{"compound": "1T-Ta2CS2", "system": "DFT-r2SCAN optimised crystal structure", "method": "LAK", "remark": "without dispersion, so weakly bound layers or chains may lie too far apart", "ballistic conductance per unit area across the (0001) plane [×10¹⁵ S/m²]": 0.0628, "ballistic conductance per unit area across the (10-10) plane [×10¹⁵ S/m²]": 0.473, "ballistic conductance per unit area across the (11-20) plane [×10¹⁵ S/m²]": 0.477, "ballistic conductance per unit area across the (10-11) plane [×10¹⁵ S/m²]": 0.452}
{"compound": "tungstenite (WS2)", "space_group": "P6_3/mmc", "system": "point defect Mg(i)", "method": "r2SCAN+rVV10 with HSE06 band edges", "remark": "a lower state may be missing; a charge may not be stable", "charge-state transition level (2+/+) referenced to the VBM [eV]": 1.24, "charge-state transition level (2+/+) under the CBM [eV]": 0.34}
{"compound": "sinoite (Si2N2O)", "system": "point defect B(Si), charge +1, spin 1, about C1 symmetry, nucleus: O with 1 B at 1.42 Å and 1 Si at 1.64 Å, 2.49 Å from the atom with the most spin", "method": "DD-PBE0 on HSE06 geometries", "isotropic hyperfine parameter a for ¹⁷O [MHz]": -14.4, "anisotropic ¹⁷O hyperfine coupling constant b (A∥ = a + 2b) [MHz]": 3.35, "electric quadrupole interaction constant eQV_zz/h of O-17 [MHz]": -6.82, "spin density integrated over the atom's Voronoi cell [electrons]": 0.072}
{"compound": "amorphous oxide with a metal composition of In:Ga:Zn = 1:2:1", "system": "Ga atom (bonded to 4 O; 3.29 Å from the defect) at interstitial H (charge +1; as a hydroxyl; nearest metals Ga at 2.4 Å, In at 2.6 Å, In at 2.7 Å, In at 2.9 Å and In at 3.0 Å)", "method": "r²SCAN", "remark": "such values missed their lab check; a learned potential made the glass", "nuclear quadrupole coupling constant C_Q of ⁷¹Ga [MHz]": 20.0, "EFG tensor asymmetry": 0.38}